{"compound": "Ba2MgN6C6O6", "space_group": "R-3", "method": "DFT (PBEsol)", "calculated band gap [eV]": 4.2}
{"compound": "zinc blende boron nitride", "system": "+2.25% shear strain between [110] and [001]", "experiment": "unstrained BN (zincblende, F-43m): band gap = 6.4 eV (300 K, indirect)", "method": "DD-r2SCANH", "calculated band gap [eV]": 6.6}
{"compound": "tetragonal BaSr₅Mg₂Ag₄", "space_group": "No. 139", "method": "HSE06 hybrid DFT", "density of states within about 0.4 eV of the Fermi energy [states/eV per atom]": 0.720}
{"compound": "orthorhombic TiNi₃", "space_group": "No. 69", "method": "r2SCAN meta-GGA", "theoretical density [g/cm^3]": 8.117, "nearest-neighbor distance averaged over all atoms [Å]": 2.516, "average nearest-neighbor distance around Ni (CN = 12) [Å]": 2.530}
{"compound": "rhombohedral K₄SSe", "space_group": "No. 166", "method": "HSE06 hybrid DFT", "calculated band gap [eV]": 3.1}
{"compound": "Bi4SeTe5", "space_group": "R-3m", "method": "DFT-LDA", "cell volume per atom [Å³/atom]": 32}
{"compound": "AlSnTe3", "space_group": "P-31m", "method": "optPBE-vdW", "elastic constant C13 [GPa]": 6.27, "elastic constant C33 [GPa]": 21.63, "elastic constant C44 [GPa]": 1.03, "ν (Hill average)": 0.342}
{"compound": "monoclinic palladium diarsenide (PdAs₂)", "space_group": "No. 15", "method": "PET-MAD-S 1.6 (machine-learned potential)", "Voigt–Reuss–Hill shear modulus [GPa]": 38.33, "modulus of elasticity (Hill average) [GPa]": 99.42, "ν (Hill average)": 0.297, "aggregate compressional wave velocity VP [km/s]": 4.335, "polycrystalline transverse sound velocity [km/s]": 2.330, "Debye temperature from elastic wave velocities [K]": 284.9}
{"compound": "Li3Lu2ScPt3Si3", "space_group": "Imm2", "method": "PET-OMAD-S (machine-learned potential)", "lowest q = 0 optical phonon frequency ν_opt (minus sign if imaginary) [cm-1]": 45.69}
{"compound": "tetragonal Cu₂SiO₄", "space_group": "No. 122", "system": "+1.6% biaxial strain in the (001) plane", "method": "DFT (PBEsol)", "remark": "doubtful", "cell volume per atom [Å³/atom]": 11}
{"compound": "ZnSnSb2", "space_group": "I-42d", "system": "-3% uniaxial strain along [110]", "method": "DFT (PBEsol)", "energy relative to the unstrained structure [meV per atom]": 5.937, "axial stress under uniaxial loading (tensile positive) [GPa]": -2.115}
{"compound": "monoclinic Pb₂HfTiO₆", "space_group": "No. 8", "method": "LDA+U", "calculated band gap [eV]": 1.4}